First-principles data

1. SiAs4Se8 (F-43m): r²SCAN+rVV10 energy of the cheapest swap of two unlike atoms 1.02 eV
2. CaNbO4 (P-1), (011) surface: DFT-r2SCAN (remark: may be polar) surface energy 0.88 J/m2
3. MgCd3S4 (P-43m), Cu on Cd's site: r²SCAN+rVV10, against HSE06's band edges defect's donor level, below the conduction-band bottom 2.37 eV, defect's acceptor level, above the valence-band top 1.38 eV, defect's deepest level, from the nearer band edge 1.32 eV, peak of the defect's emission 1.14 eV, defect's classical barrier to capture 1.35 eV
4. tetragonal tungsten disilicide (I4/mmm), interstitial H (H_{i}): DFT-r2SCAN binding energy of one added H atom -1.63 eV, volume that one added H atom takes up 3.6 Å³, change of the cell's net moment with one H atom added 0.00 μB
5. Mg5SeS4(0 0 1) surface (I4/mmm): DFT-r2SCAN surface energy 0.39 J/m2
6. Sc2TiO5 (Cmc21): DFT-HSE06 volume 12.4 Å³/atom
7. LiCu2PS4 (I-42m): DFT-r2SCAN energy of formation -0.61 eV/atom
8. Bi2O2(SO4) (C2/c): HSE06 with spin-orbit coupling computed band gap 3.37 eV
9. SrCuSn2 (Cmcm): DFT-r2SCAN density 6.33 g/cm³, energy above competing phases -7 meV/atom, cohesive energy 3.52 eV/atom, states at Fermi level 0.32 per eV per atom
10. In2TiO5 (Pnma): DFT-r2SCAN density 6.23 g/cm³, energy above competing phases 0 meV/atom, cohesive energy 5.36 eV/atom; vs experimental value: density = 6.25 g/cm³ (measured density)
11. HfGeS (P4/nmm): DFT-r2SCAN bulk modulus 133 GPa
12. Mg4TiN4 (P-1): DFT-HSE06 energy of formation -1.04 eV/atom